First-principles data

According to r²SCAN+rVV10, Ta7W (Pm-3) has a mean specific surface energy of the Wulff polyhedron of 3.02 J m⁻², a dominant facet family's share of the equilibrium crystal shape (ECS) area of 32 %, a Wulff shape flatness of 1, a particle elongation (Gibbs–Wulff construction) of 1, a Wadell sphericity of the Wulff polyhedron of 0.98 and a nanoparticle formation energy (size 5 nm) of 0.441 eV/atom.
According to r²SCAN+rVV10, CsHf16Si16Sb9Te7 (Cm) has a mean specific surface energy of the Wulff polyhedron of 0.42 J m⁻², a dominant facet family's share of the equilibrium crystal shape (ECS) area of 76 %, a Wulff shape flatness of 6.76, a particle elongation (Gibbs–Wulff construction) of 1, a Wadell sphericity of the Wulff polyhedron of 0.54 and a nanoparticle formation energy (size 5 nm) of -0.535 eV/atom.
At the r²SCAN+rVV10 level, CsTi2Bi2O (P4/mmm) shows a mean specific surface energy of the Wulff polyhedron of 0.63 J m⁻², a dominant facet family's share of the equilibrium crystal shape (ECS) area of 40 %, a Wulff shape flatness of 1.84, a particle elongation (Gibbs–Wulff construction) of 1, a Wadell sphericity of the Wulff polyhedron of 0.87 and a nanoparticle formation energy (size 5 nm) of -1.128 eV/atom.
At the r²SCAN level, Nb5Ge3 (I4/mcm) (face: (0 0 1)) shows a mean specific surface energy of the Wulff polyhedron of 2.10 J m⁻², a dominant facet family's share of the equilibrium crystal shape (ECS) area of 30 %, a Wulff shape flatness of 1.18, a particle elongation (Gibbs–Wulff construction) of 1, a Wadell sphericity of the Wulff polyhedron of 0.97 and a nanoparticle formation energy (size 5 nm) of -0.274 eV/atom.
As measured, TiO2 (rutile, P42/mnm) has a mean surface energy of 2.2 J/m² (anhydrous surface). According to r²SCAN+U, bronze-phase titanium(IV) oxide has a mean specific surface energy of the Wulff polyhedron of 0.81 J m⁻², a dominant facet family's share of the equilibrium crystal shape (ECS) area of 36 %, a Wulff shape flatness of 1.12, a particle elongation (Gibbs–Wulff construction) of 1.36, a Wadell sphericity of the Wulff polyhedron of 0.86 and a nanoparticle formation energy (size 5 nm) of -3.211 eV/atom.
According to r²SCAN+rVV10, Rb2NaLiCa4I12 (C2/m) (remark: with most of the surface rearranged) has a mean specific surface energy of the Wulff polyhedron of 0.15 J m⁻², a dominant facet family's share of the equilibrium crystal shape (ECS) area of 58 %, a Wulff shape flatness of 3.01, a particle elongation (Gibbs–Wulff construction) of 1.04 and a nanoparticle formation energy (size 5 nm) of -1.654 eV/atom.
According to r²SCAN, KTi9Ta3C8O6 (P31m) has a mean specific surface energy of the Wulff polyhedron of 0.72 J m⁻², a dominant facet family's share of the equilibrium crystal shape (ECS) area of 65 %, a Wulff shape flatness of 4.13, a particle elongation (Gibbs–Wulff construction) of 1, a Wadell sphericity of the Wulff polyhedron of 0.64 and a nanoparticle formation energy (size 5 nm) of -1.610 eV/atom.
At the r²SCAN+rVV10 level, BaZrBi (I4/mmm) (face: (0 0 1)) shows a mean specific surface energy of the Wulff polyhedron of 0.50 J m⁻², a dominant facet family's share of the equilibrium crystal shape (ECS) area of 55 %, a Wulff shape flatness of 2.52, a particle elongation (Gibbs–Wulff construction) of 1, a nanoparticle formation energy (size 5 nm) of -0.469 eV/atom and a {001} Wulff area fraction of 55 %.
According to r²SCAN, K2B3N4H (P2_1/c) has a mean specific surface energy of the Wulff polyhedron of 0.52 J m⁻², a dominant facet family's share of the equilibrium crystal shape (ECS) area of 39 %, a Wulff shape flatness of 1.51, a particle elongation (Gibbs–Wulff construction) of 2.31, a Wadell sphericity of the Wulff polyhedron of 0.76 and a nanoparticle formation energy (size 5 nm) of -0.886 eV/atom.
At the r²SCAN level, NaSr2(SO4)(SeO4)(OH) (P3121) shows a mean specific surface energy of the Wulff polyhedron of 0.37 J m⁻², a dominant facet family's share of the equilibrium crystal shape (ECS) area of 41 %, a Wulff shape flatness of 1, a particle elongation (Gibbs–Wulff construction) of 1.64, a Wadell sphericity of the Wulff polyhedron of 0.89 and a nanoparticle formation energy (size 5 nm) of -1.914 eV/atom.
At the r²SCAN level, TaW2MoTcO15 (P-1) shows a mean specific surface energy of the Wulff polyhedron of 0.30 J m⁻², a dominant facet family's share of the equilibrium crystal shape (ECS) area of 68 %, a Wulff shape flatness of 3.69, a particle elongation (Gibbs–Wulff construction) of 1.15 and a nanoparticle formation energy (size 5 nm) of -2.124 eV/atom.
According to r²SCAN+D4, orthorhombic BiSbSe3 has a mean specific surface energy of the Wulff polyhedron of 0.29 J m⁻², a dominant facet family's share of the equilibrium crystal shape (ECS) area of 33 %, a Wulff shape flatness of 1.72, a particle elongation (Gibbs–Wulff construction) of 1.13, a Wadell sphericity of the Wulff polyhedron of 0.85 and a nanoparticle formation energy (size 5 nm) of -0.284 eV/atom.
At the r²SCAN level, CsTh6Al7Ge2Si9 (P-6m2) shows a mean specific surface energy of the Wulff polyhedron of 0.64 J m⁻², a dominant facet family's share of the equilibrium crystal shape (ECS) area of 52 %, a Wulff shape flatness of 2.27, a particle elongation (Gibbs–Wulff construction) of 1, a Wadell sphericity of the Wulff polyhedron of 0.81 and a nanoparticle formation energy (size 5 nm) of -0.351 eV/atom.
According to r²SCAN+U, MnSb2O4 (P4_2/mbc) has a mean specific surface energy of the Wulff polyhedron of 0.38 J m⁻², a dominant facet family's share of the equilibrium crystal shape (ECS) area of 58 %, a Wulff shape flatness of 1, a particle elongation (Gibbs–Wulff construction) of 2.03, a Wadell sphericity of the Wulff polyhedron of 0.83 and a nanoparticle formation energy (size 5 nm) of -1.615 eV/atom.
According to r²SCAN, SrCaLa2Sb2Te2 (I4/mmm) (face: (0 0 1)) has a mean specific surface energy of the Wulff polyhedron of 0.44 J m⁻², a dominant facet family's share of the equilibrium crystal shape (ECS) area of 66 %, a Wulff shape flatness of 1.04, a particle elongation (Gibbs–Wulff construction) of 1, a Wadell sphericity of the Wulff polyhedron of 0.81 and a nanoparticle formation energy (size 5 nm) of -1.574 eV/atom.
According to r²SCAN+rVV10, RbKTi4W10Bi2 (P4mm) has a mean specific surface energy of the Wulff polyhedron of 0.36 J m⁻², a dominant facet family's share of the equilibrium crystal shape (ECS) area of 88 %, a Wulff shape flatness of 14.05, a particle elongation (Gibbs–Wulff construction) of 1 and a Wadell sphericity of the Wulff polyhedron of 0.37.